Computed values

LuPdGa [Pnma], r²SCAN geometry, b < a < c setting by r2SCAN+SOC => Fermi velocity averaged over the Fermi surface 5.41 ×10⁵ m/s
CF2 adsorbed on bare amorphous InGaZnO4, coverage 0.86 per nm², intact by rev-vdW-DF2//r2SCAN+rVV10 (remark: not checked against measurements; one small patch, and a learned potential made the glass; at best metastable, as a reacted form is lower in r2SCAN+rVV10; a bond of the surface opens) => E_slab+ads − E_slab − E_ads,free -2.79 eV
Cu3Al [Pmmn], free-standing 0.21 nm thick (100) film, axis convention: a shorter than b, atomic layers: 1, temperature: 300 K, transport direction: [010] by DFT (r2SCAN) (remark: not checked against measurements) => ballistic conductance per unit width at E − EF = -0.2 eV 3.98 G₀/nm, ballistic conductance per unit width at E − EF = -0.1 eV 3.85 G₀/nm, ballistic conductance per unit width at E − EF = +0.1 eV 3.53 G₀/nm, ballistic conductance per unit width at E − EF = +0.2 eV 3.37 G₀/nm
a-Al2O3 with an OH site density of 7.2 sites/nm², MoO2Br2 adsorbed on a full inhibitor layer of aniline (bound by aniline + OH* → C6H6N* + H2O; 4.5 per nm²), less one molecule per cell,, cell footprint 1.11 nm² by r2SCAN+rVV10 (remark: not checked against measurements; one patch of a glass that a learned potential made; the slab has a lower form) => ΔE_ads for the molecularly adsorbed state (negative = stable) -0.73 eV
cassiterite (SnO2), F_i by DFT (r2SCAN) => dNN(F–O) at q = -1 2.32 Å
zinc blende SiC, Pt_i by hybrid DFT (HSE06) (remark: a lower state may be missing; this method missed its lab check on levels) => PL FWHM (300 K, hole capture, initial charge 0) 0.38 eV
stepped silicon (001)-(2×1) surface, nonrebonded SB edge structure, all other surface sites capped by H, reaction SiH3* + H* → SiH2* + H2(g) (elimination from an adsorbed fragment; the group's H leaves with the other site's H) at two neighbouring atoms of a step's edge (Si-SiH3 and Si-H), cell cross-section 4.73 nm² parallel to the surface by rev-vdW-DF2//r2SCAN+rVV10 (remark: not checked against measurements) => barrier height 2.38 eV
H-terminated Si(001)-(2×1) apart from the reaction site, with one Ga atom in the nearest equivalent top-layer site not bonded to the reaction site, reaction SiH2Cl2(g) → SiH2Cl* + Cl* (dissociative adsorption) at the two atoms of one dimer (bare Si and bare Si), Ga with no H attached, in-plane cell area 2.36 nm2 by transition-state theory on rev-vdW-DF2//r2SCAN+rVV10 (remark: r2SCAN+rVV10 missed its lab check on barriers) => decadic logarithm of the rate per available site in 1/s, from the gas phase over the barrier, at 1 Torr and 400 °C 3.2, decadic logarithm of the rate per available site in 1/s, from the gas phase over the barrier, at 1 Torr and 600 °C 2.8, decadic logarithm of the rate per available site in 1/s, from the gas phase over the barrier, at 1 Torr and 800 °C 2.6, decadic logarithm of the rate per available site in 1/s, from the gas phase over the barrier, at 1 Torr and 1000 °C 2.5, lg(k/s⁻¹), adsorbed state → TS, at 400 °C 11.0, lg(k/s⁻¹), adsorbed state → TS, at 600 °C 11.2
amorphous oxide with a metal composition of In:Ga:Zn = 1:3:6, Ga atom (bonded to 4 O at 1.83 to 1.87 Å), quenched structure 2, no defects by r2SCAN with semicore states (remark: such values missed their lab check; a learned potential made the glass) => gallium-71 quadrupolar coupling C_Q 16.2 MHz
atomic O adsorbed on GaN(0001), with three Cl for every four top Ga atoms, adsorbate density 0.95 nm^-2 by HSE06-D3//r2SCAN+rVV10 (remark: not checked against measurements; the slab has an unscreened polarization field; a bond of the surface opens) => E_slab+ads − E_slab − E_ads,free -2.29 eV, adsorption energy with respect to 1/2 O2(g) 0.42 eV
nickel–selenium neutral-atom pair in isolation, lowest state found, referenced to the free atoms by scalar-relativistic ωB97M-V (remark: not checked against measurements) => E_int at R = 0.6 Å 836.6 eV, E_int at R = 0.7 Å 483.6 eV, E_int at R = 0.8 Å 285.1 eV, E_int at R = 0.9 Å 165.5 eV, E_int at R = 1 Å 97.47 eV, E_int at R = 1.1 Å 58.84 eV
Ga-Zn-O in the amorphous phase (Ga:Zn at. ratio 5:1), O atom (bonded to 3 Ga at 1.84 to 1.94 Å) (the 2nd highest in coupling of 3 such), quenched structure 1, no defects by r2SCAN with semicore states (remark: such values missed their lab check; a learned potential made the glass) => ¹⁷O quadrupolar coupling constant C_Q 6.13 MHz